WC gives TiNiRu$_{5}$ in P4/mmm a density of states within about 0.2 eV of the Fermi level of 1.274 states/eV per atom. DFT (PBEsol) gives Cd4HgS5 in I-4 (remark: doubtful) a mean electronic relative permittivity of 7.296, a mean lattice thermal conductivity at 300 K of 3.240 W/(m K), a lattice thermal conductivity across the c axis at 300 K of 3.389 W/(m K), a lattice thermal conductivity along the c axis at 300 K of 2.942 W/(m K), a mean lattice thermal conductivity at 300 K with a single isotope of each element of 3.285 W/(m K) and a long-wavelength refractive index (mean over directions) of 2.701. HSEsol gives Ge$_{3}$C in R-3m (in the Si$_{3}$C lattice) a density of states within about 0.2 eV of the Fermi level of 0.105 states/eV per atom. DFT (PBEsol) gives MoNiRu in P-6m2 (on the lattice of MoNiCu) a density of states within about 0.2 eV of the Fermi level of 1.442 states/eV per atom, a mean Fermi velocity of 3.007 10⁵ m/s and a largest spin moment on one atom of 0.000 μB. DFT (PBEsol) gives SnZn4S5 in Imm2 (remark: without LO-TO splitting) a highest zone-center phonon of 329 cm⁻¹. HSE06 hybrid DFT gives Y2Sc3In2N7 in R3m (-4.5% biaxial strain in the (0001) plane) (remark: without LO-TO splitting) a highest zone-center phonon of 702 cm⁻¹. OFR2 predicts that AuAgCu2 in P4/mmm has a calculated band gap of 0.0 eV. DFT-LDA gives Cu3AgGe2S4Te2 in P1 (remark: doubtful: it includes the strain energy of another functional's geometry) a formation energy of -0.3 eV per atom.